First-principles data

We ran DFT-PBEsol on monoclinic ordered Na0.5Li1.5CO3 (C2/m) (remark: doubtful: it includes the strain energy of another functional's geometry) and found that its ΔE_mix vs. C2/m Na2CO3 and C2/m Li2CO3 is 38.20 meV atom⁻¹.